Simulation summary

## monoclinic Lu2ScNbO7 (Cm)
MACE-MPA-0 (machine-learned potential) results
G_VRH: 38.28 GPa
aggregate Young's modulus Y (VRH): 103.0 GPa
polycrystalline Poisson's ratio ν (Hill average): 0.345
longitudinal wave speed cL in a polycrystal: 5.260 km/s
aggregate shear-wave velocity VS: 2.560 km/s
Debye temperature from elastic wave velocities: 343.4 K

## tetragonal YLuSn (P4/nmm)
PET-OMAD-S (machine-learned potential) results
G_VRH: 30.59 GPa
aggregate Young's modulus Y (VRH): 78.39 GPa
elastic tensor component C11: 84.26 GPa
elastic tensor component C12: 55.28 GPa
elastic tensor component C13: 31.97 GPa
elastic tensor component C33: 133.2 GPa

## tetragonal Zr3Ni2Cu (P4/mmm)
EAM (force field) results
G_VRH: 47.25 GPa
aggregate Young's modulus Y (VRH): 125.6 GPa
elastic tensor component C11: 155.0 GPa
elastic tensor component C12: 106.8 GPa
elastic tensor component C13: 106.9 GPa
elastic tensor component C33: 152.9 GPa

## cubic TiCu3 (Pm-3m)
LDA results
remark: doubtful
G_VRH: 41.34 GPa
aggregate Young's modulus Y (VRH): 114.6 GPa
elastic tensor component C11: 192.9 GPa
elastic tensor component C12: 153.8 GPa
elastic tensor component C44: 67.88 GPa
polycrystalline Poisson's ratio ν (Hill average): 0.386

## tetragonal Ni5Pd (P4/mmm)
EAM (force field) results
G_VRH: 67.93 GPa
aggregate Young's modulus Y (VRH): 178.8 GPa
elastic tensor component C11: 282.1 GPa
elastic tensor component C12: 78.78 GPa
elastic tensor component C13: 135.8 GPa
elastic tensor component C33: 196.5 GPa

## monoclinic FeRuGa (Cm)
MACE-MPA-0 (machine-learned potential) results
remark: not the ground state
G_VRH: 65.98 GPa
aggregate Young's modulus Y (VRH): 175.6 GPa
highest Γ-point phonon frequency of the simulation cell: 249.4 cm^-1
relative energy vs. Amm2 ordering: -22.06 meV per atom
polycrystalline Poisson's ratio ν (Hill average): 0.330
longitudinal wave speed cL in a polycrystal: 5.293 km/s

## rhombohedral ordered In0.8Al0.2Sb0.8As0.2 (R3m)
MACE-MPA-0 (machine-learned potential) results
G_VRH: 18.74 GPa
aggregate Young's modulus Y (VRH): 49.20 GPa
elastic tensor component C11: 74.95 GPa
elastic tensor component C12: 31.61 GPa
elastic tensor component C13: 25.43 GPa
elastic tensor component C33: 78.73 GPa

## tetragonal Sn4ZnTe5 (I4)
PET-OMAD-S (machine-learned potential) results
G_VRH: 19.53 GPa
aggregate Young's modulus Y (VRH): 50.41 GPa
elastic tensor component C11: 89.96 GPa
elastic tensor component C12: 34.76 GPa
elastic tensor component C13: 8.22 GPa
elastic tensor component C33: 83.33 GPa